Simulation summary

At the r2SCAN+rVV10 level, the O interstitial near the amorphous HfO2/monolayer MoS2 interface (0.2 Å into the monolayer MoS2 from interface 2, bonded to 1 Hf + 1 S at charge 0, bonded to 1 H + 2 Hf at charge -2) (remark: one site in one model; the defect moves or rebonds away from this site; its depth differs with its charge; the same calculation in HSE06 missed its lab check) shows a thermodynamic charge transition level ε(0/-2) relative to the valence band maximum of monolayer MoS2 of 1.45 eV.